Simulation summary

monoclinic hafnium oxide in P2_1/c, monoclinic, Pd_Hf center, charge +2, spin 1, about C1 symmetry, nucleus: Hf with 7 O at 2.02 to 2.29 Å, 2.29 Å from the atom with the most spin / DD-PBE0 on HSE06 geometries (remark: hardly checked against measurements for such a metal; the isotropic part lacks core polarization) / isotropic component of the ¹⁷⁷Hf hyperfine tensor: -13.8 MHz / ¹⁷⁷Hf anisotropic hyperfine parameter b (A∥ = a + 2b): -0.45 MHz